Formula & Space group & Method & Conduction-band effective mass [m0] \\
\hline
β-NaVO(PO$_4$) & - & r2SCAN+U & 2.50 \\
KNbO(P2O7) & P21/c & r2SCAN & 3.30 \\
monoclinic Fr$_2$MnBr$_4$ & P2$_1$/m, #11 & r2SCAN+U+rVV10 & 0.36 \\
Hf2I3Br3 & P-62m & r2SCAN+rVV10 & 1.20 \\
RbAgInF6 & C2 & r2SCAN & 27.00 \\
C13H9AuCl3N & P-1 & r2SCAN+rVV10 & 1.20 \\
hexagonal Mo$_3$Se$_2$S$_4$ & P$\bar{6}$m2, #187 & r2SCAN+rVV10 & 0.66 \\
LiVF3 & R3c & r2SCAN+U & 0.61 \\
CoWTeO6 & P21212 & r2SCAN+U+rVV10 & 1.60 \\
orthorhombic SrY$_2$S$_4$ & Pnma, #62 & r2SCAN & 0.58 \\
orthorhombic Ba$_2$LaInS$_5$ & Cmc2$_1$, #36 & r2SCAN+rVV10 & 0.35 \\
triclinic RbPH$_2$Cl$_8$ & P$\bar{1}$, #2 & r2SCAN+rVV10 & 3.00 \\
monoclinic Ca$_2$CeThAs$_4$ & P2/m, #10 & r2SCAN+rVV10 & 25.00 \\
Cs2KGaH6 & Fm-3m & r2SCAN & 0.37 \\
monoclinic Ti$_2$CoRhBi$_2$ & Pm, #6 & r2SCAN & 2.60 \\
Ag₅DyF₈ & I4̄ & r2SCAN & 0.50 \\